Computed values

ClF3 adsorbate on a bare m-HfO2(-111) slab (non-dissociative adsorption, θ = 0.76 nm⁻²) was studied in r2SCAN+rVV10 (remark: at best metastable, as a reacted form is lower in r2SCAN+rVV10), where its total Bader charge summed over the adsorbate atoms, net of nuclear charge equals -0.41 e and its adsorption-induced change in vacuum level, ΔE_vac equals 0.53 eV.
the elementary step *AlH3(N(CH3)3) → *AlH3 + *N(CH3)3 on the (111) surface of rhodium was studied in r2SCAN+rVV10//rev-vdW-DF2 (remark: this method puts whole depositions too far uphill; the slab's lower magnetic state isn't used), where its ΔE_rxn (species adsorbed separately) equals 0.40 eV.
the reaction Ti(CH3)* → Ti* + CH3* on Si-terminated C54-TiSi2(111) was studied in r2SCAN+rVV10//rev-vdW-DF2 (remark: the same calculation in rev-vdW-DF2 missed its lab check), where its transition-state energy relative to the adsorbed reactant equals 0.40 eV.
Within LAK on r2SCAN geometries, the nearest metal to an H on metal at an O vacancy holding one H (charge -1; with two electrons trapped on metals) in amorphous In-Ga-Zn oxide (In:Ga:Zn = 1:3:2) (remark: such values missed their lab check; a learned potential made the glass; some sites may ionize in a larger cell; some sites aren't minima in HSE06; some sites include a lasting rearrangement of the glass; most sites are probably less stable than at charge +1) is found to have a ⁶⁷Zn QCC magnitude (C_Q), avg. of 6 sites where the metal is Zn of 26.3 MHz, a smallest absolute ⁶⁷Zn NQCC (C_Q) of 6 sites with Zn in that position of 11.7 MHz, a ⁶⁷Zn C_Q magnitude (max of 6 Zn sites) of 40.0 MHz and a variability (1 SD) in the magnitude of the ⁶⁷Zn QCC (C_Q) across 6 Zn-occupied sites of 9.8 MHz.
Within ωB97M-V/SMD//B3LYP-D4, the first activated complex in the rupture of the Si-Ge bond of the SiGe model cluster SiH(GeH3)(SiH3)-GeH3 by H2O in aqueous medium (3 further explicit waters, in pure water, associative path; at this point: Si-O forms and 2 H transfers) is found to have a WBI of the Si–Ge bond to the leaving group of 0.61, a charge of the central Si in Knizia's intrinsic atomic orbital scheme of 0.47 e, a net atomic charge of the leaving Ge from IAO population analysis of -0.08 e and a Wiberg bond order of the Si–O bond being formed of 0.41.
a 3-atom Ru cluster on bare GaN(10-10) (unreacted with the surface) was studied in r2SCAN+rVV10 (remark: this method missed its lab check; the flat form isn't level), where its energy of the heaped or upright form less the flat-lying form equals 0.60 eV.
polar o-HfO2 with 3.12% of the cations replaced by Ti (zero stress, single Hf31TiO64 SQS, homogeneous polarization switching via Pbcm, O ions crossing the cation planes) was studied in r2SCAN+rVV10, where its average volume per cation in the transition-state structure equals 32.15 Å3 and its calculated bandgap (at the transition state) equals 3.59 eV.
Within r2SCAN-D4//PBE0-D3(BJ), the gas-phase reaction Bi(OiPr)3 → BiH(OiPr)2 + Me2CO (remark: not checked against measurements) is found to have a ΔH_rxn at 298 K of 96.2 kJ/mol.
An O atom (neighbours Ga at 1.89 Å (which has 4 O), In at 2.03 Å (4 O), Zn at 2.09 Å (4 O); 2.01 Å from the defect) at an O vacancy (charge 0; the missing O was bonded to 1 In, 2 Ga and 1 Zn; nearest metals Zn at 1.7 Å, Ga at 1.8 Å, Ga at 1.9 Å, In at 2.5 Å and Zn at 3.7 Å) in low-density a-InGaZnO4 (ρ = 5.24 g/cm³) (broadened by 1 eV, energy scale aligned to the experimental peak of ZnO) was studied in LAK with a full core hole on r2SCAN geometries (remark: such values missed their lab check; a learned potential made the glass), where its leading-edge position of the O K-edge XAS at σ_abs = 0.25 Mb equals 530.64 eV, its E_centroid (O K-edge XAS, 528–548 eV) equals 538.47 eV, its X-ray absorption peak energy Ep (O K edge, 1st of 3 peaks) equals 532.1 eV, its energy of the 2nd of 3 maxima in the oxygen K-edge X-ray absorption spectrum equals 536.1 eV and its energy of the 3rd of 3 absorption maxima at the oxygen K edge equals 538.3 eV.
atomic O adsorbed on bare α-Al2O3(0001) (0.73 adsorbates per nm²) was studied in r2SCAN+rVV10, where its total Bader charge summed over the adsorbate atoms, net of nuclear charge equals -0.70 e, its adsorption-induced change in vacuum level, ΔE_vac equals 0.13 eV and its adsorbate spin magnetic moment from Hirshfeld partitioning (absolute value) equals 0.00 μB.
Within PBEsol + defect scattering theory, Ca on the Al site (Ca_{Al}) in Al4 Ca1 (I4/mmm) (Al 4d site) (remark: not checked against measurements) is found to have a direction-averaged residual resistivity per atomic percent in the dilute limit of 15.4 μΩ cm per at.%.
interstitial oxygen just below the silicon-terminated (112) surface of tetragonal WSi2 (least tightly bound of 4 adsorbed O per cell (4.8 per nm²), incorporated at its most favorable site up to 2.15 Å into the slab, with the others kept on the surface) was studied in BEEF-vdW on rescaled rev-vdW-DF2 geometries (remark: the same calculation in rev-vdW-DF2 missed its lab check on pure metals), where its ΔE vs. O(ads) equals 2.49 eV.
Interstitial H next to interstitial H in monoclinic ZrO2 (P21/c) (charge -1, spin 1/2, about C1 symmetry, nucleus: H with 1 O at 0.98 Å and 1 Zr at 2.40 Å, part of the defect, 2.4 Å from the atom with the most spin) was studied in DD-PBE0 on HSE06 geometries (remark: this charge is never the stable one), where its ¹H isotropic hyperfine coupling constant equals 12.3 MHz, its T(¹H) (A∥ = A_iso + 2T) equals 2.42 MHz and its integrated spin magnetization in the atom's Voronoi volume equals 0.015 electrons.
Within rev-vdW-DF2//r2SCAN+rVV10, the reaction Zr* + 4 F* + 3 HI(g) → Zr vacancy + ZrFI3(g) + 3 HF(g) at a top Zr atom (originally bonded to 6 F) on β-ZrF4 (100) surface (A = 1.54 nm² per surface cell) (remark: r2SCAN+rVV10 missed its lab check on which materials etch) is found to have a total reaction energy per atom removed of 3.60 eV.
Within ωB97X-D3(BJ), the gas-phase silylation reaction MoO2I2 + SiH4 → MoO2(SiH3)I + HI is found to have a ΔS‡(298 K, 1 bar) relative to separated reactants on the singlet surface of -129.0 J/(mol K) and a ZPE correction to the singlet barrier height measured from the isolated reactants of -3.6 kJ/mol.
NH2⁻ formation from MoCl4(NH2) by gas-phase DEA with loss of neutral MoCl4 was studied in r2SCAN-D4//ωB97X-D3(BJ) (remark: not checked against measurements), where its Eth (thermochemical, 0 K) equals 1.67 eV.
Within ωB97M-V/SMD//B3LYP-D4 with no outer waters, [ReO2F2(OH)(H2O)] dissolved in water (singlet with a distorted octahedral ligand arrangement) is found to have a highest occupied molecular orbital (HOMO) energy of -11.928 eV, a LUMO level (possibly a diffuse orbital) of -1.350 eV, an implicit solvation energy of -78.5 kJ/mol and a dipole moment of 7.02 D.
Within r2SCAN+rVV10, the reaction Si-N + HF → Si-F + H-N of one molecule with one Si-N bond in Si40O40N18C10H14 model of amorphous SiOCN with 11 at.% hydrogen (one reaction site chosen for a low transition state: 1.73 Å bond, attacked Si with 2 O, 1 N and 1 C nearest neighbors, leaving N 3-fold coordinated by Si at 107° and 135° to the bond) (remark: barely checked against measurements; the glass is a bond-switching model; probably about 0.2 eV too low, to judge by coupled cluster on molecules; the highest of 2 saddles; the attacked bond doesn't fully break) is found to have an ETS (vs. free gas + empty glass) of 0.02 eV and an activation energy relative to the molecule's lowest-energy state next to the bond of 0.66 eV.
an isolated pair of neutral Li and B atoms (lowest electronic state found, classical scattering by the repulsive part of the potential, by centre-of-mass energy) was studied in scalar-relativistic r2SCAN (remark: not checked against measurements), where its momentum-transfer cross section at 100 eV equals 0.726 Å², its momentum-transfer cross section at 300 eV equals 0.301 Å², its momentum-transfer cross section at 1000 eV equals 0.0864 Å² and its momentum-transfer cross section at 3000 eV equals 0.0208 Å².
Within transition-state theory on optB88-vdW//r2SCAN+rVV10, MoCl5 adsorbed on a full inhibitor layer of 1,2-ethanedithiol (bound by ethanedithiol + NH2* → C2H5S2* + NH3; 3.4 per nm²), less one molecule per cell, on amorphous Si3N4 with surface densities of 4.3 NH2 and 4.3 NH per nm² (slab cell with a surface area of 1.16 nm²) (remark: not checked against measurements; one patch of a glass that a learned potential made; the reference layer relaxed to a lower form; the slab has a lower form; with estimated vibrations) is found to have an Arrhenius activation energy of molecular desorption at 400 °C of 1.37 eV, a log10 of the first-order rate constant for molecular desorption in s⁻¹ at 250 °C of 4.4, a log10 of the first-order rate constant for molecular desorption in s⁻¹ at 400 °C of 7.4 and a log10 of the first-order rate constant for molecular desorption in s⁻¹ at 550 °C of 9.2.
a substrate-free film of 5 cation layers cut parallel to (110) from crystalline GeO2 of the α-PbO2 structure type (Pbcn) (hkl relative to a 4.3 Å × 5.3 Å × 4.8 Å cell, unpassivated) was studied in PBEsol on r2SCAN+rVV10 geometries (remark: not checked against measurements), where its E_surf (mean of both faces) equals 1.30 J/m2, its relative energy E_rel (bulk P42/mnm rutile = 0) equals 362.7 meV per cation, its total energy of the uncleaved crystal relative to that of bulk rutile (space group P42/mnm) equals 98.0 meV per cation and its absolute vacuum-level difference between the two surfaces equals 0.01 eV.
the aqueous conversion of [Ga(H2P2O7)(H2O)4]⁺ (octahedral, singlet, ligand bound by 2 phosphoryl O, protonated at phosphoryl O ×2) to [Ga(H2P2O7)(H2O)5]⁺ (octahedral, singlet, ligand bound by 1 phosphoryl O, protonated at phosphoryl O ×2) (balanced by liquid water; ligand, in any protonation state: pyrophosphate) was studied in PBE0-D3(BJ)/SMD//B3LYP-D4 with no outer waters (remark: not checked against measurements), where its standard free energy change ΔG° at 25 °C equals 8.7 kJ/mol.
the gas-phase dissociation Ge(O)Me2⁻ → GeMe2⁻ + O was studied in ωB97M-V//ωB97X-D3(BJ) (remark: not checked against measurements), where its ΔE of dissociation at 0 K equals 4.86 eV.
bond cleavage in Mo(OH)Cl2* yielding Mo(OH)Cl* and Cl* on the Mo/N-terminated (001) facet of β-phase Mo2N was studied in RPBE//rev-vdW-DF2, where its transition-state energy relative to the adsorbed reactant equals 0.03 eV.